Simulation summary

HSE06 run on 24R-SiC, Si-site W (site 4 of 8), 12.5% W (remark: doubtful: the moment doesn't fit the electron count, so bands are partly filled on this k-mesh) finished: computed occupied-unoccupied gap = 0.000 eV, total spin magnetic moment of the cell = 1 μ_B, largest atomic spin magnetic moment = 0.510 μ_B
LDA run on tetragonal B₅N₂P₂As (I4̄m2) finished: computed largest energy gap near the Fermi level = 0.271 eV, computed occupied-unoccupied gap = 0.271 eV